Calculated properties

When a freestanding Hf0.5Zr0.5O2 membrane with (111) faces and 6 cation layers, derived from the polar oIII polymorph (Pca2_1) (polar axis c, Hf and Zr in alternate planes, with 1 × (OH⁻ added on the positive face and H⁺ added on the negative face), doped with 1 La for Hf and 1 interstitial H per 45 Å² cell, dopants in the middle layers) is calculated with LDA on r2SCAN+rVV10 geometries (remark: not checked against measurements), the solution energy (taking up hexagonal La2O3 and H2O and giving off monoclinic HfO2) is 0.060 eV per La.
When a free-standing (010) film of 6 cation layers cut from polar orthorhombic (Pca21) ZrO2 (polar axis c, 2×1 cell, bare, doped with 1 La for Zr and 1 interstitial H per 54 Å² cell, dopants in the second cation layer) is calculated with LDA on r2SCAN+rVV10 geometries (remark: not checked against measurements), the solution energy (taking up hexagonal La2O3 and H2O and giving off monoclinic ZrO2) is -1.317 eV per La and the change on doping in the vacuum-level step (face near the dopants minus far face) is -0.06 eV.